Calculated properties

Task: estimate the RPBE//r2SCAN+rVV10 result for the etch step (*Si)2(*SiF)GeF + HF(g) → (*Si)(*SiF)GeF2 + *SiH (HF breaking the Ge-Si back bond) on Si$_{0.5}$Ge$_{0.5}$(100)-(2×1), with one F on each dimer atom (at a site where one Ge atom starts bonded to F at 1.74, Si at 2.40, Si at 2.41, Si at 2.46 Å, 1.22 nm² cell) (remark: r2SCAN+rVV10 missed its lab check on barriers; one random arrangement of the alloy).
Answer: activation energy E$_{a}$, referenced to the adsorbed state 1.74 eV, transition state energy with respect to the separated reactants 1.63 eV and transition-state energy relative to the final state, E$_{TS}$ − E$_{FS}$ 1.17 eV

Task: estimate the HSE06-D3(BJ)//r2SCAN+rVV10 result for the etch step *HfF5 + HCl(g) → *HfF5-Cl + H (on 1 O) (HCl splitting its H-Cl bond) on F-covered amorphous HfO$_{2}$ (6.7 F atoms/nm²) (at a site where one Hf atom starts bonded to F at 1.89, F at 2.06, F at 2.09, F at 2.15, F at 2.16, O at 1.96 Å, 1.19 nm² cell) (remark: not checked against measurements; one patch of a glass that a learned potential made; one site of one small amorphous model; the surface is metastable, as it has a lower form).
Answer: activation energy E$_{a}$, referenced to the adsorbed state 0.39 eV, transition state energy with respect to the separated reactants -0.03 eV, transition-state energy relative to the final state, E$_{TS}$ − E$_{FS}$ 0.28 eV and maximum energy climb along the reaction path, from any state to a later one 0.39 eV

Task: estimate the ωB97M-V//r2SCAN+rVV10 result for the etch step (*O)SiF3 + HF(g) + HF(g) → *OH + HF(g) + SiF4(g) (HF breaking the last Si-O back bond, with a second HF as the proton's relay; once the site has reacted with 2 HF) on amorphous SiO2 with 4.1 OH per nm² (at a site where one Si atom starts bonded to F at 1.56, F at 1.57, F at 1.57, O at 1.60 Å, 1.45 nm² cell) (remark: r2SCAN+rVV10 missed its lab check on barriers; a higher saddle may lie on the way; one patch of a glass that a learned potential made; one site of one small amorphous model; the surface is metastable, as it has a lower form).
Answer: activation energy E$_{a}$, referenced to the adsorbed state 1.03 eV, transition state energy with respect to the separated reactants 0.10 eV and reverse barrier from the adsorbed products 0.85 eV

Task: estimate the optB88-vdW//r2SCAN+rVV10 result for the reaction O-H* + Mo(PhEt)2 → O-Mo(PhEt)(PhEt·H)* (Mo(PhEt)2 = bis(ethylbenzene)molybdenum) at a full inhibitor layer of (dimethylamino)trimethylsilane (bound by SiMe3(NMe2) + H* → SiC3H9* + C2H7N; 2.7 per nm²), less one molecule per cell, on amorphous Al2O3 with 7.2 OH per nm² (1.11 nm² cell) (remark: not checked against measurements; crowded by its periodic images; one patch of a glass that a learned potential made; the slab has a lower form).
Answer: activation energy E$_{a}$ referenced to the adsorbed state 1.65 eV

Task: estimate the optB88-vdW//r2SCAN+rVV10 result for the reaction O-H* + MoO2Cl2 → O-MoO2Cl* + HCl on amorphous TiO$_{2}$ with 4.1 OH/nm² (1.46 nm² cell) (remark: r2SCAN+rVV10 missed its lab check on barriers; a higher saddle may lie on the way; one patch of a glass that a learned potential made).
Answer: activation energy E$_{a}$ referenced to the adsorbed state 0.49 eV and E$_{TS}$ relative to the separated reactants -0.78 eV

Task: estimate the r2SCAN+rVV10 result for the reaction Mg(C5H5)2(g) + H* → MgC5H5* + C5H6(g) (exchange with a surface group; the molecule's C atom bonds to the surface group's H atom, and the rest of the molecule stays on the surface) at a surface Ga atom on GaN(0001) surface with hydrogen adatoms (H on three top atoms in four, 1.05 nm² cell) (remark: not checked against measurements; crowded by its periodic images; other bonds change too).
Answer: E$_{a}$ (relative to the adsorbed state) 1.40 eV, E$_{TS}$ relative to separated reactants 0.34 eV and reverse barrier (from the adsorbed state) 0.70 eV

Q: What does RPBE//r2SCAN+rVV10 give for the etch step (*Ge)2(*GeH)GeH + HCl(g) → (*Ge)2(*GeH)GeCl + H2(g) (HCl replacing H) on (100) germanium with a 2×1 dimer reconstruction and every dimer atom singly H-terminated (1.28 nm² cell) (remark: r2SCAN+rVV10 missed its lab check on barriers)?
A: The forward barrier from the adsorbed state is 1.26 eV, the TS energy relative to isolated reactants is 1.40 eV, the reverse barrier from the adsorbed products is 1.93 eV and the overall energy barrier (largest increase from any state to a subsequent one, including desorption) is 1.40 eV.

Q: What does HSE06-D3(BJ)//r2SCAN+rVV10 give for the reaction O-H* + CoCp2 → O-Co(C5H5)* + CpH (CoCp2 = bis(cyclopentadienyl)cobalt) on Cu$_{2}$O(100) slab with 5.6 bridge-bonded OH per nm² (native Cu oxide model) (1.43 nm² cell) (remark: r2SCAN+rVV10 missed its lab check on barriers; a spin crossing wasn't calculated; its electronic state is in doubt)?
A: The activation energy E$_{a}$ referenced to the adsorbed state is 1.39 eV and the E$_{TS}$ relative to the separated reactants is 0.55 eV.

Q: What does rev-vdW-DF2//r2SCAN+rVV10 give for the reaction SiMe2(NMe2)2 → SiMe2(NMe2)* + NMe2* (SiMe2(NMe2)2 = bis(dimethylamino)dimethylsilane) on bare TiN(100) (1.16 nm² cell) (remark: r2SCAN+rVV10 missed its lab check on barriers)?
A: The activation energy E$_{a}$ referenced to the adsorbed state is 0.99 eV and the E$_{TS}$ relative to the separated reactants is -0.18 eV.

Task: estimate the HSE06-D3(BJ)//r2SCAN+rVV10 result for the etch step (*Si)2(*SiCl)SiCl + HCl(g) → (*Si)2SiCl2 + *SiHCl (HCl breaking the Si-Si dimer bond) on Si(100)-(2×1), with one Cl on each dimer atom (1.18 nm² cell) (remark: r2SCAN+rVV10 missed its lab check on barriers; a lower path may exist).
Answer: activation energy E$_{a}$, referenced to the adsorbed state 1.83 eV, transition state energy with respect to the separated reactants 1.66 eV, transition-state energy relative to the final state, E$_{TS}$ − E$_{FS}$ 1.76 eV and maximum energy climb along the reaction path, from any state to a later one 1.83 eV

Q: What does rev-vdW-DF2//r2SCAN+rVV10 give for the etch step *RuF4 + *F → RuF5(g) (the Ru is an adatom, and takes F from the terrace) on Ru(0001) with 8.9×10¹⁴ cm⁻² F adsorbed on the terrace (1.01 nm² cell) (remark: not checked against measurements; its electronic state is in doubt)?
A: The activation barrier from the start of the path is 0.48 eV and the reverse barrier from the adsorbed products is 0.58 eV.

Q: What does HSE06-D3(BJ)//r2SCAN+rVV10 with a ωB97M-V cluster correction give for the etch step (*N)2(*NH)SnF + H2O(g) → (*N)2SnF(OH)···*NH2 (H2O adding across the Sn-N back bond (to *NH); Sn in place of the reacting Si atom) on β-Si$_{3}$N$_{4}$(0001) (NH$_{2}$: 6.0 nm⁻², NH: 6.0 nm⁻²) (1.50 nm² cell) (remark: r2SCAN+rVV10 missed its lab check on barriers)?
A: The forward barrier from the adsorbed state is 0.72 eV, the TS energy relative to isolated reactants is 0.25 eV, the back-reaction barrier is 1.05 eV and the ΔE‡_overall (maximum of E$_{j}$ − E$_{i}$ with state j after state i) is 0.72 eV.

Task: estimate the RPBE//r2SCAN+rVV10 result for the etch step *WF3 + *F → WF4(g) (the W is an adatom, and takes F from the terrace) on W(110) with 8.0×10¹⁴ cm⁻² F adsorbed on the terrace (1.13 nm² cell) (remark: not checked against measurements; a higher saddle may lie on the way).
Answer: energy barrier 0.97 eV and reverse barrier from the adsorbed products 0.86 eV

Q: What does ωB97M-V//r2SCAN+rVV10 give for the reaction O-H* + MoO2Cl2 → O-MoO2Cl* + HCl (first ligand exchange) on AlN(10$\bar{1}$0) with Al-OH and N-H surface groups, one on each top Al and N atom (0.93 nm² cell) (remark: r2SCAN+rVV10 missed its lab check on barriers)?
A: The E$_{a}$ (relative to the adsorbed state) is 1.19 eV, the E$_{TS}$ relative to separated reactants is -0.53 eV, the reverse barrier from the adsorbed products is 0.25 eV and the overall energy barrier including desorption (largest rise from any state to a later one) is 1.22 eV.